{"compound": "ordered LaSbO2I1.5Br0.5", "space_group": "I4mm, tetragonal", "method": "rev-vdW-DF2", "electron effective mass [m₀]": 0.25}
{"compound": "ordered Hg0.25Zn0.75S", "space_group": "P3m1, trigonal", "system": "under biaxial strain of +2% in the (0001) plane, other dimensions fixed", "method": "DFT-HSE06", "electron effective mass [m₀]": 0.17}
{"compound": "cubic TiSrO3", "space_group": "Pm-3m, cubic", "system": "applied [001]–[110] shear of +3%", "experiment": "TiSrO3 (Pm-3m): electron mass 1.3 m_e (density-of-states, degenerate n-type, Schottky barrier tunnelling)", "method": "LAK", "electron effective mass [m₀]": 0.66}
{"compound": "tetragonal WO3", "space_group": "P4/ncc", "system": "+3.6% uniaxial strain along [100], other dimensions held", "experiment": "unstrained WO3 (P21/c): electron mass 0.9 m_e (298 K, approximate value)", "method": "DFT-PBEsol", "remark": "doubtful", "electron effective mass [m₀]": 0.24}
{"compound": "YScCu2O2Se2", "space_group": "P4mm", "method": "DFT-r2SCAN", "electron effective mass [m₀]": 2.04}
{"compound": "CrSnInCl6", "space_group": "P3, trigonal", "system": "applied [1-100]–[11-20] shear of +3%", "method": "DFT-HSE06", "remark": "doubtful", "electron effective mass [m₀]": 1.42}
{"compound": "CO14", "space_group": "R-3m, rhombohedral", "method": "r2SCAN+D3(BJ)", "electron effective mass [m₀]": 1.72}
{"compound": "TaAlPb2O6", "space_group": "P4/mmm, tetragonal", "method": "r2SCAN+SOC", "remark": "doubtful", "electron effective mass [m₀]": 0.44}